First-principles data

We ran DD-PBE0 on HSE06 geometries on the N-Si pair (NO–SiY) in C-type yttrium(III) oxide (charge +3, spin 1/2, on the Y site with 6 O at a mean 2.28 Å, about C1 symmetry, nucleus: Y with 6 O at 2.18 to 2.47 Å, 3.37 Å from the atom with the most spin) (remark: the isotropic part lacks core polarization) and found that its isotropic HFCC of ⁸⁹Y is -5.88 MHz and its anisotropic ⁸⁹Y hyperfine parameter b (A∥ = a + 2b) is -0.85 MHz.